Within r2SCAN meta-GGA, the (10$\bar{1}$0) facet of Ag1 Mg1 Y1 (P$\bar{6}$2m, #189) (6.5 Å thick film) (remark: doubtful) is found to have a DOS within ~0.2 eV of E$_F$ of 1.011 states/eV per atom.
A (111) film of Ir (about 11 Å thick, with Ru for the outermost Ir) was studied in RPBE, where its DOS within ~0.2 eV of E$_F$ equals 1.189 states/eV per atom.
Within GGA-PBE, the (001) surface of rock-salt LaS (Fm-3m) (17.4 Å film) is found to have a DOS within ~0.2 eV of E$_F$ of 0.508 states/eV per atom.
Within DFT-LDA, the (110) facet of Mg1 Sr1 (Pm$\bar{3}$m, #221) (17.8 Å thick film) is found to have a DOS within ~0.2 eV of E$_F$ of 1.000 states/eV per atom.
Within GGA-PBEsol, the (010) facet of Ge1 Pd1 Pt1 Si1 (Pmc2$_1$, #26) (18.3 Å thick film) is found to have a DOS within ~0.2 eV of E$_F$ of 0.345 states/eV per atom.
Within DFT-LDA, N2 Nb1 Zr1 (P$\bar{6}$m2, #187) is found to have a DOS within ~0.2 eV of E$_F$ of 0.389 states/eV per atom and a mean carrier speed at the Fermi energy of 4.203 10⁵ m/s.
The (10$\bar{1}$0) facet of vanadium aluminium carbide MAX phase (12.6 Å thick film) was studied in DFT-LDA, where its DOS within ~0.2 eV of E$_F$ equals 0.765 states/eV per atom.
The (10$\bar{1}$0) facet of hcp scandium (14.4 Å thick film) was studied in GGA-PBE, where its DOS within ~0.2 eV of E$_F$ equals 1.990 states/eV per atom.
The (100) facet of Cu2 Pt1 (P2$_1$/m, #11) (8.9 Å thick film) was studied in r2SCAN meta-GGA, where its DOS within ~0.2 eV of E$_F$ equals 0.394 states/eV per atom.
Within r2SCAN meta-GGA, the (10$\bar{1}$0) facet of Hf1 O6 Ta2 (P$\bar{3}$m1, #164) (9.4 Å thick film) is found to have a DOS within ~0.2 eV of E$_F$ of 0.407 states/eV per atom.
Within r2SCAN meta-GGA, a (100) film of ThPd2Si2 (about 10 Å thick, with Mn for the outermost Pd) is found to have a DOS within ~0.2 eV of E$_F$ of 0.541 states/eV per atom, a spin polarization near the Fermi level of 7.87 % and a largest atomic spin magnetic moment of 3.425 Bohr magnetons.
Within GGA-PBEsol, the (100) facet of As1 B1 Co2 W2 (Pmn2$_1$, #31) (6.8 Å thick film) is found to have a DOS within ~0.2 eV of E$_F$ of 0.940 states/eV per atom.
The (010) surface of MoP2 (Cmc21) (11.1 Å film) was studied in vdW-DF2, where its DOS within ~0.2 eV of E$_F$ equals 0.261 states/eV per atom.
Within AM05, fluorite-type PtSn$_2$ is found to have a DOS within ~0.2 eV of E$_F$ of 0.343 states/eV per atom and a mean carrier speed at the Fermi energy of 8.903 10⁵ m/s.
A (0001) surface slab of Pd2 Rh1 (roughly 14 Å in thickness, a {111} face of the cubic parent, outermost palladium substituted with platinum) was studied in r2SCAN+rVV10, where its DOS within ~0.2 eV of E$_F$ equals 1.131 states/eV per atom, its spin polarization near the Fermi level equals -30.82 % and its largest atomic spin magnetic moment equals 1.380 Bohr magnetons.
Within r2SCAN+rVV10, the (11-20) surface of rhombohedral Bi (R-3m) (9.2 Å film) (remark: doubtful) is found to have a DOS within ~0.2 eV of E$_F$ of 0.197 states/eV per atom.
B4 Ru1 Zn1 (Pmm2, #25) was studied in GGA-PBEsol, where its DOS within ~0.2 eV of E$_F$ equals 0.383 states/eV per atom.
The (001) facet of molybdenum (Im$\bar{3}$m, #229) (9.5 Å thick film) was studied in WC, where its DOS within ~0.2 eV of E$_F$ equals 0.997 states/eV per atom.
Within r2SCAN meta-GGA, CsCl-type cobalt monoaluminide is found to have a DOS within ~0.2 eV of E$_F$ of 0.325 states/eV per atom.
Within GGA-PBE, the (11$\bar{2}$0) facet of Eu1 Gd1 O2 (R3m, #160) (5.7 Å thick film) (remark: doubtful) is found to have a DOS within ~0.2 eV of E$_F$ of 0.650 states/eV per atom and a spin polarization near the Fermi level of 44.55 %.
The (110) facet of Cd1 Li1 Pt1 Sn1 (F$\bar{4}$3m, #216) (9.2 Å thick film) was studied in GGA-PBEsol, where its DOS within ~0.2 eV of E$_F$ equals 0.324 states/eV per atom.
Within DFT-LDA, the (100) surface of CoGa3 (P42/mnm) (12.5 Å film) is found to have a DOS within ~0.2 eV of E$_F$ of 0.551 states/eV per atom.
The (100) facet of Ni1 Si1 Ti1 (P4/nmm, #129) (9.0 Å thick film) was studied in GGA-PBE, where its DOS within ~0.2 eV of E$_F$ equals 0.938 states/eV per atom.
Co2 Fe1 Si1 (Fm$\bar{3}$m, #225) was studied in WC (remark: doubtful), where its DOS within ~0.2 eV of E$_F$ equals 0.885 states/eV per atom and its spin polarization near the Fermi level equals -57.81 %.
Ir3 Ni2 (C2/m, #12) was studied in GGA-PBEsol, where its DOS within ~0.2 eV of E$_F$ equals 1.371 states/eV per atom.
The (11$\bar{2}$0) facet of L11 PtPd (R$\bar{3}$m, #166) (9.8 Å thick film) was studied in DFT-LDA, where its DOS within ~0.2 eV of E$_F$ equals 2.052 states/eV per atom.
Within GGA-PBE, the (111) facet of elemental iron (Fm$\bar{3}$m, #225) (7.9 Å thick film) (remark: doubtful) is found to have a DOS within ~0.2 eV of E$_F$ of 2.443 states/eV per atom.
The (11$\bar{2}$0) facet of L11 NiCu (7.4 Å thick film) was studied in GGA-PBEsol, where its DOS within ~0.2 eV of E$_F$ equals 1.004 states/eV per atom, its spin polarization near the Fermi level equals -58.65 % and its largest atomic spin magnetic moment equals 0.522 Bohr magnetons.
The (110) facet of Hf2 Ta3 (C2/m, #12) (8.8 Å thick film) was studied in DFT-LDA, where its DOS within ~0.2 eV of E$_F$ equals 1.323 states/eV per atom.
Within r2SCAN meta-GGA, the (100) facet of Co1 N3 Th2 (Immm, #71) (5.3 Å thick film) is found to have a DOS within ~0.2 eV of E$_F$ of 0.581 states/eV per atom.
Within DFT-LDA, collapsed tetragonal CaFe2As2 (I4/mmm) is found to have a DOS within ~0.2 eV of E$_F$ of 0.481 states/eV per atom.
Within DFT-LDA, the (100) facet of rutile vanadium(IV) oxide (P4$_2$/mnm, #136) (11.3 Å thick film) is found to have a DOS within ~0.2 eV of E$_F$ of 0.548 states/eV per atom, a spin polarization near the Fermi level of 54.84 % and a largest atomic spin magnetic moment of 1.155 Bohr magnetons.